compound  space group  case  functional  remark  result
In3AuAl3Ge2  P-62m  -  rev-vdW-DF2  doubtful  density of states within about 0.2 eV of the Fermi level 0.372 states/eV per atom
TaVGe  Imma  -2.4% uniaxial strain along [100]  GGA-PBEsol  -  density of states within about 0.2 eV of the Fermi level 0.706 states/eV per atom; energy relative to the unstrained cell 6.237 meV/atom; uniaxial stress, positive in tension -5.770 GPa
TiRe2S4Se2  P3m1  at 1 GPa  vdW-DF3-opt2  -  density of states within about 0.2 eV of the Fermi level 0.611 states/eV per atom
Ta2WGe2  P4/mbm  +3% biaxial strain in the (001) plane, other dimensions held  r²SCAN+SOC  -  density of states within about 0.2 eV of the Fermi level 0.543 states/eV per atom; energy relative to the unstrained cell 42.00 meV/atom; mean in-plane stress, positive in tension 12.97 GPa